DFT results

Within r2SCANh, Cu18Sc17RhO36 [P-3m1] is found to have a magnetic moment per atom of 0.00 Bohr magnetons per atom.
Within PBEsol, Zr2IrAl3 [P63/mmc] is found to have a magnetic moment per atom of 0.00 Bohr magnetons per atom.
CaZn15Si8O32 [P1, triclinic] was studied in r2SCANh, where its magnetic moment per atom equals 0.00 Bohr magnetons per atom.
Within r2SCAN+rVV10, Sr4Ca3Al5 [P63/mmc] is found to have a magnetic moment per atom of 0.00 Bohr magnetons per atom.
Within r2SCAN, PrPdCd [P-62m, hexagonal] (remark: 4f moments left out) is found to have a magnetic moment per atom of 0.00 Bohr magnetons per atom.
Within r2SCAN, HoHg3 [P63/mmc] (remark: 4f moments left out) is found to have a magnetic moment per atom of 0.00 Bohr magnetons per atom.
Within r2SCAN, Al4GeO8 [C2/m, monoclinic] is found to have a magnetic moment per atom of 0.00 Bohr magnetons per atom.
Within r2SCAN+rVV10, BaCa2(AsO4)2 [C2/c, monoclinic] is found to have a magnetic moment per atom of 0.00 Bohr magnetons per atom.
Within r2SCAN, Ba6SnNb4O18 [R-3m, rhombohedral] is found to have a magnetic moment per atom of 0.00 Bohr magnetons per atom.
Li4Ni3Ti5O16 [Cm] was studied in r2SCAN+U+rVV10 (remark: the magnetic order is undecided), where its magnetic moment per atom equals 0.14 Bohr magnetons per atom.
TiFeNi6 [P4/mmm, tetragonal] was studied in r2SCAN, where its magnetic moment per atom equals 0.66 Bohr magnetons per atom.
Within r2SCAN, MgHgZn2S4 [I-4, tetragonal] is found to have a magnetic moment per atom of 0.00 Bohr magnetons per atom.
Y11Ni4Zn9 [Cmmm, orthorhombic] was studied in r2SCAN, where its magnetic moment per atom equals 0.00 Bohr magnetons per atom.
Within r2SCAN+rVV10, TaFe2B2 [I4/mmm, tetragonal] (remark: the magnetic order is undecided) is found to have a magnetic moment per atom of 0.00 Bohr magnetons per atom.
Sc4InN3 [P6_3/mmc, hexagonal] was studied in PBEsol, where its magnetic moment per atom equals 0.00 Bohr magnetons per atom.
Within r2SCAN, CaIrB [C2/m, monoclinic] is found to have a magnetic moment per atom of 0.00 Bohr magnetons per atom.
Within HSEsol, Ag8Ga7SbTe8S8 [P1, triclinic] is found to have a magnetic moment per atom of 0.00 Bohr magnetons per atom.
Li10SiP2S12 [P1] was studied in HSE06, where its magnetic moment per atom equals 0.00 Bohr magnetons per atom.
γ-dicalcium germanate was studied in r2SCAN+U, where its magnetic moment per atom equals 0.00 Bohr magnetons per atom.
Within r2SCAN, 15R-zinc monosulfide [R3m, rhombohedral] is found to have a magnetic moment per atom of 0.00 Bohr magnetons per atom.
Within r2SCAN, SrNi2Si [Pmmn, orthorhombic] is found to have a magnetic moment per atom of 0.00 Bohr magnetons per atom.
LiGa2AsSe2 [I-4m2] was studied in r2SCAN+rVV10, where its magnetic moment per atom equals 0.00 Bohr magnetons per atom.
Within r2SCAN+rVV10, magnesium zirconium trioxide (MgZrO3) [R-3, rhombohedral] is found to have a magnetic moment per atom of 0.00 Bohr magnetons per atom.
Within r2SCAN, WC-type hafnium monosulfide is found to have a magnetic moment per atom of 0.00 Bohr magnetons per atom.
Within r2SCAN, TiV2 [I4/mmm, tetragonal] is found to have a magnetic moment per atom of 0.00 Bohr magnetons per atom.
Within r2SCAN+rVV10, double perovskite barium indium tantalate is found to have a magnetic moment per atom of 0.00 Bohr magnetons per atom.
Within r2SCAN0, Ag8Bi7TiF32 [I4/mmm, tetragonal] (remark: the magnetic order is undecided) is found to have a magnetic moment per atom of 0.02 Bohr magnetons per atom.
Within PBEsol, Ir3Si [I4/mcm] is found to have a magnetic moment per atom of 0.00 Bohr magnetons per atom.
Within r2SCAN, Pr3ScCo8Sb8 [P4/mmm] (remark: 4f moments left out; the magnetic order is undecided) is found to have a magnetic moment per atom of 0.00 Bohr magnetons per atom.
Within HSEsol, HfZrO4 [Cmmm] is found to have a magnetic moment per atom of 0.00 Bohr magnetons per atom.
CoRu2B2 [P4/mbm, tetragonal] was studied in r2SCAN, where its magnetic moment per atom equals 0.00 Bohr magnetons per atom.
InNb3O9 [Cc, monoclinic] was studied in r2SCAN, where its magnetic moment per atom equals 0.00 Bohr magnetons per atom.